{"compound": "Ti3VPdSi3", "space_group": "Pm", "system": "neutral V-on-Pd antisite, 32-atom cell, from the pure elements", "method": "HSE06", "remark": "doubtful: it includes the strain energy of another functional's geometry", "E_f [eV]": -0.27}
{"compound": "GaMnVC", "space_group": "#164", "system": "neutral interstitial N atom, supercell size: 32 atoms, reference: pure elements", "method": "MACE-MPA-0 (machine-learned potential)", "E_f [eV]": 0.39}
{"compound": "Ba2ZnGa4Ge3", "space_group": "P-4m2", "system": "neutral Zn-on-Ge antisite (4-fold site), 30-atom cell, from the pure elements", "method": "r2SCAN", "E_f [eV]": -0.14}
{"compound": "Al5InAs5Sb", "space_group": "#8", "system": "neutral vacancy on the As sublattice (site 1 of 5), supercell size: 36 atoms, reference: pure elements", "method": "r²SCAN+rVV10", "remark": "doubtful", "E_f [eV]": 4.16}